Calculated properties

crystal  symmetry  case  functional  remark  result  expt.
CoPtNi(100) slab  No. 129  5.3 Å film  DFT-PBE  -  work function 4.99 eV  -
MgSiO3  No. 155  Si-site Sn, 1 in 8  HSE06@PBE  -  calculated widest gap near the Fermi level 5.749 eV; calculated gap between filled and empty levels 5.749 eV  undoped MgSiO3 (enstatite, Pbca): band gap 8.8 eV (300 K, normal-incidence specular reflectance)
WSiC2  R3m  -  PET-OMAD-S (machine-learned potential)  -  bulk modulus 229 GPa  -
Mg2ZnO3  No. 71  neutral missing O atom (site 2 of 2), under +1.5% of biaxial strain in the (001) plane ({110} on the underlying cubic axes), 30-atom cell  SCAN  -  calculated widest gap near the Fermi level 2.887 eV; calculated gap between filled and empty levels 2.887 eV  -
InGaAlAs3  No. 44  -  DFT-PBEsol  without LO-TO splitting  highest zone-center phonon frequency 359 cm-1  -
Mo2WO9  No. 65  -  DFT-PBE  -  elastic Debye temperature 630.0 K  -
wurtzite CdS  P63mc  As substituting for S, 1 in 24  r2SCAN+D3(BJ)  doubtful  net spin moment of the cell 0.999 μB  -
SnGeO4  -  2D form  DFT-PBEsol  -  electron affinity 5.53 eV  -